Computed values

With DFT (r2SCAN), we obtain for Ti4GeAsN2 (No. 187) a D(EF) of 0.44 per eV per atom.
Calculations on Ca2NiAu3Ga4 (No. 115) with DFT (r2SCAN) yield a D(EF) of 0.42 per eV per atom.